First-principles data

process e⁻ + CF3CN → CF3 + CN⁻ (dissociative attachment, gas phase), parent molecule: trifluoroacetonitrile | ωB97M-V//ωB97X-D3(BJ) (remark: not checked against measurements) | thermochemical threshold energy at 0 K: 0.93 eV
oxygen vacancy (V_O) close to the interface between amorphous SiO2 and amorphous InGaZnO4 (model 2), 1.8 Å into the amorphous SiO2 from interface 2, total charge +2, reaction: H in the O vacancy + H on a nearby anion → the vacancy + H2 | HISS (remark: one path at one site in one model; not checked against measurements) | forward barrier: 1.76 eV | reverse barrier: 1.11 eV | reaction energy (final less initial state): 0.65 eV
antiparallel bilayer of PtSe2 with its upper layer shifted 5/12 of the cell's long diagonal from AbC CbA stacking, under a vertical pressure of 1 GPa, sites lettered from the bottom, anions in capitals, AbC AcB is at 1/3 | r2SCAN+rVV10 (remark: not checked against measurements) | energy (enthalpy) relative to AbC AcB stacking: 20.16 meV per unit cell | interlayer spacing between the facing atomic planes: 2.901 Å | electrostatic potential step (vacuum above minus below): 64.7 mV
product complex of the gas-phase reaction Zr(N(CH3)2)4 + SiH3OH → Zr(N(CH3)2)3(OSiH3) + HN(CH3)2, singlet; second reactant: a molecular model of a lone silanol, in its smallest model; surface modeled: silica | ωB97X-D3(BJ) | entropy at 298 K and 1 bar relative to the separated reactants: -182.8 J/(mol K) | total Hirshfeld charge on the first reactant's atoms: 0.22 e
cubic GaAs, Mn_{Ga} defect, overall spin moment 4 μB when the defect charge is 0, 5 μB when it is -1 | HISS (remark: depends on the cell's size) | mass-weighted displacement ΔQ between the charge states (0/-1): 1.05 amu^½ Å | largest displacement of an atom between the charge states (0/-1): 0.04 Å
N(CH3)2 adsorbed on PtSi(011) with Si termination (axes b < a < c), lateral cell area: 1.58 nm² | rev-vdW-DF2 (remark: not checked against measurements) | mean formation energy per adsorbate (0.6 per nm², against CH4(g), NH3(g) and H2(g)): 0.48 eV | mean formation energy per adsorbate (1.9 per nm², against CH4(g), NH3(g) and H2(g)): 0.47 eV | mean formation energy per adsorbate (2.5 per nm², against CH4(g), NH3(g) and H2(g)): 0.48 eV | mean formation energy per adsorbate (3.2 per nm², against CH4(g), NH3(g) and H2(g)): 0.49 eV | mean formation energy per adsorbate (3.8 per nm², against CH4(g), NH3(g) and H2(g)): 0.50 eV | mean formation energy per adsorbate (4.4 per nm², against CH4(g), NH3(g) and H2(g)): 0.56 eV
isolated slab of 6 cation layers cleaved from bulk Fm-3m fluorite CeO2 parallel to (100), surface loading of 1 H2O for every 29 Å² of each face | r2SCAN on r2SCAN+rVV10 geometries (remark: the same calculation in r2SCAN+rVV10 missed its lab check) | surface energy (mean of both faces, relative to the crystal and free H2O at 0 K): 0.8 J/m² | energy change from the bare film (per H2O taken up, negative if favorable): -1.638 eV
wurtzite GaN, Se_{N} defect, +1 charge state, 1 × 10²⁰ defects per cm³, excluding scattering by free carriers, isotropic average | PBEsol (partly with r2SCAN force constants) + T-matrix and Boltzmann transport (remark: the same calculation in r2SCAN missed its lab check on dopants that give free carriers; the defect's scattering is probably a little low) | lattice thermal conductivity at 300 K (free paths limited by boundaries to 20 nm): 15.7 W/(m K) | lattice thermal conductivity at 300 K (free paths limited by boundaries to 100 nm): 34.2 W/(m K) | lattice thermal conductivity at 300 K (free paths limited by boundaries to 1000 nm): 65.1 W/(m K)